Computed values

When dipotassium hexafluorotitanate (#164) is calculated with G0W0 from r2SCAN, the G₀W₀ onset energy for fast impact ionization by hot electrons is 12.52 eV, the theoretical G₀W₀ QP energy gap taken as input to the ionization rates is 9.39 eV and the one-shot GW lifetime of electrons 15 eV above the bottom of the conduction band is 7.43 fs.